First-principles data

intermediate in the aqueous cleavage of the Si-H bond of Si(SiH3)3-H (a cluster model of silicon) by HF, 2 further explicit waters, etchant at 1 mol/L, associative path; at this point: adduct; ωB97M-V/SMD//B3LYP-D4; Wiberg bond index of the Si–H bond to the leaving group: 0.85; IAO partial charge of the central Si: 0.46 e; net atomic charge of the leaving H from IAO population analysis: -0.19 e; Wiberg bond order of the new Si–F bond: 0.34
intermediate in the aqueous cleavage of the Si-H bond of Si(GeH3)3-H (a cluster model of SiGe) by F⁻ with NH4⁺, 3 further explicit waters, etchant at 1 mol/L, its parts already together, associative path; at this point: adduct; ωB97M-V/SMD//B3LYP-D4; Wiberg bond index of the Si–H bond to the leaving group: 0.90; IAO partial charge of the central Si: 0.50 e; net atomic charge of the leaving H from IAO population analysis: -0.15 e; Wiberg bond order of the new Si–F bond: 0.30